First-principles data

Crystal; System; Functional; Remark; Result
junction of face-centered cubic rhodium (111) with Ru₂Al₃(110) in the Os₂Al₃ structure; stacking from bottom to top, 15:3 coincidence cell, strain ≤ 1.5%, close-packed rows rotated by 25° from one crystal to the next; DFT-r2SCAN; an idealized interface; "Q_Bader/A of the lower Rh -6.2 e/nm²; net Bader charge per unit area on the top Ru₂Al₃ 6.2 e/nm²"
the fcc Rh(111) / Si-terminated fluorite CoSi2(111) junction; listed from the bottom up, matched at 13:7 surface cells, strained by up to 1.3%, each crystal's close-packed rows turned from the last one's by 5°; DFT-r2SCAN; an idealized interface; "Q_Bader/A of the lower Rh -5.8 e/nm²; net Bader charge per unit area on the top CoSi₂ 5.8 e/nm²"
the fcc Rh(111) / C2/m CuAl(010) junction; listed from the bottom up, matched at 11:1 surface cells, strained by up to 2.4%, each crystal's close-packed rows turned from the last one's by 5°; DFT-r2SCAN; "an idealized interface; a lower structure may exist"; "Q_Bader/A of the lower Rh -10.1 e/nm²; net Bader charge per unit area on the top CuAl 10.1 e/nm²"
fcc-Rh(111)/bcc-Ta(110) (7 ML)/fcc-Rh(111) junction; bottom-to-top order, 11:9:11 commensurate interface supercell (surface cells per layer), max. strain 0.4%, layer-to-layer twist of close-packed rows 5°, then 5°, top and bottom electrodes aligned; DFT-r2SCAN; an idealized interface; "Q_Bader/A of the lower Rh -6.3 e/nm²; electrons lost per unit area by the Ta (Bader analysis, negative if gained) 12.7 e/nm²; upper rhodium net Bader charge per unit area -6.4 e/nm²"
the fcc Rh(111) / 4 atomic planes of rock-salt TaC(001) / fcc Rh(111) junction; listed from the bottom up, matched at 5:3:5 surface cells, strained by up to 2.9%, each crystal's close-packed rows turned from the last one's by 14° then 14°, the two leads aligned; DFT-r2SCAN; an idealized interface; "Q_Bader/A of the lower Rh -2.1 e/nm²; net Bader charge per unit area of the TaC 4.3 e/nm²; upper rhodium net Bader charge per unit area -2.2 e/nm²"
fcc rhodium(111) electrodes sandwiching roughly 5 Å of melt-quenched TiN; most stable of 3 small sampled cells, bottom-to-top order, close-packed rows aligned, the two electrodes aligned; DFT-r2SCAN; "a learned potential made the glass; the film has reacted with the leads"; "Q_Bader/A of the lower Rh -4.8 e/nm²; net Bader charge per unit area of the TiN 5.8 e/nm²; upper rhodium net Bader charge per unit area -1.0 e/nm²"
fcc-Rh(111)/bcc-W(110) (2 ML)/fcc-Rh(111) junction; bottom-to-top order, 6:5:6 commensurate interface supercell (surface cells per layer), max. strain 2.6%, layer-to-layer twist of close-packed rows 19°, then 19°, top and bottom electrodes aligned; DFT-r2SCAN; an idealized interface; "Q_Bader/A of the lower Rh -4.3 e/nm²; electrons lost per unit area by the W (Bader analysis, negative if gained) 8.6 e/nm²; upper rhodium net Bader charge per unit area -4.3 e/nm²"
fcc Rh(111) / L10 TiAl(101) junction; stacking from bottom to top, 13:6 coincidence cell, strain ≤ 1%, close-packed rows rotated by 16° from one crystal to the next; DFT-r2SCAN; an idealized interface; "Q_Bader/A of the lower Rh -9.9 e/nm²; net Bader charge per unit area on the top TiAl 9.9 e/nm²"